Simulation summary

Within r2SCAN, Sr2Pa2O7 (#227) is found to have a modulus of rigidity of 58 GPa and a tensile modulus of 147 GPa.

a NiSn(510) slab (#12) (ISPIN = 1) was studied in r2SCAN, where its E_vac − EF equals 4.54 eV.

Ca2Ir (#227) was studied in r2SCAN+rVV10, where its bulk modulus B equals 23 GPa.

Within the Bethe-Salpeter equation (on r2SCAN's bands), Si9C9F (#164) (gap: HSE06) is found to have an Eb^BSE (lowest singlet exciton) of 0.244 eV, an energy difference ΔE between the first non-dark singlet state and the lowest singlet state of 41 meV and an exciton singlet–triplet splitting of 16.0 meV.

Within an optimally tuned hybrid (PBE-based, with a spin-orbit correction), GeSi11As (#8) is found to have a computed lowest direct band gap minus fundamental band gap from the optimally tuned hybrid of 0.11 eV.

Ca6Bi2S9 (#63) was studied in G0W0 from r2SCAN (with r2SCAN's spin-orbit coupling added), where its computed min. direct gap (G0W0, incl. SOC) equals 2.81 eV and its computed difference between the direct and fundamental band gaps (G0W0+SOC) equals 0.30 eV.

Within r2SCANh, NiFeCrSnO6 (R3) is found to have an atomic volume of 10.4 A^3/atom.

A neutral Cu vacancy in LiTlCuInS4 (I-4) (Cu-rich) was studied in r2SCAN, where its defect formation enthalpy ΔHf equals 1.30 eV.

Within r2SCAN, against HSE06's band edges, a H interstitial defect (H(i)) in AlNbO3 (#187) is found to have an EC − ED of 0.95 eV, a deepest defect energy level (above the VBM or below the CBM, whichever is closer) of 0.94 eV, an acceptor level above the VBM of 0.94 eV and a H⁺ interstitial formation energy at the valence band edge of 1.39 eV.

Within G0W0 from r2SCAN, wurtzite AlN is found to have a computed min. direct gap (G0W0, incl. SOC) of 6.37 eV and a computed difference between the direct and fundamental band gaps (G0W0+SOC) of 0.00 eV.

Cu3Be2B3Te8 (#17) was studied in r2SCAN+rVV10, where its crystal density equals 6.03 g/cm^3, its energy relative to the most stable decomposition products equals 118 meV atom⁻¹ and its cohesive energy per atom equals 3.70 eV/atom.

W4Mo3Se24S14 (#143) was studied in HSE06+D3, where its ΔHf equals -0.35 eV/atom.

A H interstitial defect (H(i)) in MgAl3B3O10 (#2) was studied in r2SCAN, where its binding energy for single-H insertion equals -3.84 eV, its change in cell volume induced by one extra hydrogen atom equals 4.2 Å^3 and its net spin moment change of the simulation cell after inserting one hydrogen atom equals 1 μ_B.

Co3NiAl2Si4 (#156) was studied in r2SCAN, where its crystal density equals 5.51 g/cm^3, its energy relative to the most stable decomposition products equals 31 meV atom⁻¹, its cohesive energy per atom equals 4.93 eV/atom and its Fermi-level density of states equals 0.18 per eV per atom.

Within LDA, Zn23BeS23 (P1) is found to have a crystal density of 4.29 g/cm^3 and an energy relative to the most stable decomposition products of 45 meV atom⁻¹.

Ag8Sb6O19 (#197) was studied in r2SCAN, where its crystal density equals 7.52 g/cm^3, its energy relative to the most stable decomposition products equals 32 meV atom⁻¹ and its Fermi-level density of states equals 0.03 per eV per atom.

an InSb2Se6(10-12) slab (#162) was studied in r2SCAN+rVV10, where its γ_surf equals 0.27 J/m2.

a BaTi3O7(100) slab (#11) was studied in r2SCAN, where its γ_surf equals 0.82 J/m2.

Ag31N16S8O16I (#1) was studied in r2SCANh, where its computed band-gap energy equals 1.80 eV.

Within r2SCAN, Hf3Ti5V (#189) is found to have a largest atomic magnetic moment of 1.92 μ_B, a μ_0M_s of 0.06 T and an absolute value of the spin polarization at EF of 31 %.

Cu2HgSnSeS3 (#8) was studied in the study of doping limits (r2SCAN, against HSE06's band edges), where its n-type pinning energy below the CBM equals -0.13 eV, its EF − EV at the p-type doping limit equals 0.19 eV and its higher of the two doping limits, each measured into the gap from its band edge equals 0.19 eV.

ScAlO3 perovskite (Pnma) was studied in r2SCAN0 (remark: without LO-TO splitting), where its highest optical phonon frequency at Γ equals 753 cm⁻¹.

Within r2SCAN, Ba4CaGa2Sb (#140) is found to have an atomic volume of 38.9 A^3/atom.

HgTiO3 (P21/c) was studied in r2SCAN, where its atomic volume equals 13.7 A^3/atom.

Within r2SCAN, Li2Sr4MgZn3Ga2N8 (P1) is found to have an atomic volume of 13.4 A^3/atom.

Within r2SCAN, Y12Hf11WN24 (#164) (remark: the magnetic order is undecided) is found to have a net magnetization of 0.01 μB/atom.

Within r2SCAN, BaIn2O4 (Pnma) is found to have a ΔHf of -2.17 eV/atom.

Within r2SCAN, KBa2SrRu2O9 (#194) is found to have a crystal density of 5.28 g/cm^3, an energy relative to the most stable decomposition products of 37 meV atom⁻¹, a cohesive energy per atom of 5.03 eV/atom and a Fermi-level density of states of 0.34 per eV per atom.

Within PBEsol, La3SbTe3 (R3c) is found to have a net magnetization of 0.00 μB/atom.

La5NSe4 (#12) was studied in r2SCAN, where its modulus of rigidity equals 41 GPa and its tensile modulus equals 103 GPa.

Within r2SCAN, a langbeinite-type Rb2Mg2W3O12(100) slab is found to have a valence band maximum below the vacuum level of 6.79 eV.

Ti3Si21N32 (P-6) was studied in HSE06, where its atomic volume equals 10.8 A^3/atom.